Calculated properties

* rhombohedral manganese scandium tantalum oxide Mn2ScTaO6 (No. 146): DFT-r2SCAN volume 12 Å³/atom